half-Heusler SnPtZr ([001] axis strained uniaxially by -1.5%) was studied in HSE06, where its theoretical minimum direct band gap equals 2.114 eV, its strain-induced change in total energy equals 2.697 meV per atom and its longitudinal stress in uniaxial tension (+) or compression (−) equals -2.653 GPa.